* ilmenite-type LiNbO3, point defect Ir(Li), 1 in every 8 substituted: HSE06 (remark: doubtful) calculated width of the largest electronic gap close to E_F 2.349 eV; vs expt.: undoped LiNbO3 (R3c): optical gap 3.85 eV (single crystal, congruent composition, absorption edge at 322 nm)
* Sr2ZrTiO6 (C2/m, #12): sX-LDA calculated width of the largest electronic gap close to E_F 4.120 eV, calculated highest occupied to lowest unoccupied eigenvalue gap 4.120 eV
* RbGaH2 (Pnma, #62), point defect Zn(Ga), 1 in every 16 substituted: PBEsol calculated width of the largest electronic gap close to E_F 1.172 eV, calculated highest occupied to lowest unoccupied eigenvalue gap 0.000 eV
* CsScS2 (R3m, #160): r2SCAN calculated width of the largest electronic gap close to E_F 2.118 eV, calculated highest occupied to lowest unoccupied eigenvalue gap 2.118 eV